{"compound": "TaW", "space_group": "Fd-3m", "method": "r2SCAN, from the Fermi surface", "mean plasma energy ħω_p [eV]": 7.86}